Q: What does PET-OMat-S (machine-learned potential) give for a 2D sheet of Hf<sub>2</sub>Sn<sub>2</sub>TeS<sub>3</sub>Se<sub>4</sub> (-2% biaxial strain in its plane)?
A: The energy relative to the unstrained cell is 7.196 meV/atom and the mean in-plane stress, positive in tension is -1.465 N/m.

Task: estimate the MACE-MPA-0 (machine-learned potential) result for a 2D sheet of InGe<sub>2</sub>SbS<sub>5</sub> (+2.4% biaxial strain in its plane).
Answer: energy relative to the unstrained cell 7.587 meV/atom and mean in-plane stress, positive in tension 3.382 N/m

Q: What does GFN1-xTB (tight binding) give for SnSi<sub>2</sub>Ge<sub>3</sub> [No. 21] (+2% biaxial strain in the (001) plane, other dimensions held)?
A: The energy relative to the unstrained cell is 9.479 meV/atom and the mean in-plane stress, positive in tension is 2.951 GPa.

Q: What does PBEsol give for MgZn<sub>2</sub>O<sub>3</sub> [No. 164] (+4.5% biaxial strain in the (0001) plane)?
A: The energy relative to the unstrained cell is 37.44 meV/atom and the mean in-plane stress, positive in tension is 13.31 GPa.

Task: estimate the PET-OMAD-S (machine-learned potential) result for TiVCo2 [Pmm2] (+2.4% biaxial strain in the (001) plane).
Answer: energy relative to the unstrained cell 12.46 meV/atom and mean in-plane stress, positive in tension 6.421 GPa

Task: estimate the SevenNet-l3i5 (machine-learned potential) result for Fe<sub>5</sub>Co<sub>2</sub>Pt<sub>2</sub>Ni [No. 123] (-1% uniaxial strain along [110]) (remark: doubtful: it relaxed to a cell whose proportions differ from the given one's by over 8%).
Answer: energy relative to the unstrained cell 0.222 meV/atom and uniaxial stress, positive in tension -0.557 GPa

Q: What does MACE-MPA-0 (machine-learned potential) give for YSc<sub>2</sub>GaN<sub>4</sub> [No. 12] (-3.6% uniaxial strain along [001])?
A: The energy relative to the unstrained cell is 14.88 meV/atom and the uniaxial stress, positive in tension is -11.47 GPa.

Task: estimate the Buckingham (force field) result for brookite TiO2 [Pbca] (-0.5% biaxial strain in the (001) plane).
Answer: energy relative to the unstrained cell 0.474 meV/atom and mean in-plane stress, positive in tension -1.458 GPa